Computed values

CaHfSe3 (space group P63/mmc)
functional: r2SCAN+rVV10
minimum hafnium–selenium bond distance d_min: 2.64 Å
minimum calcium–selenium bond distance d_min: 3.48 Å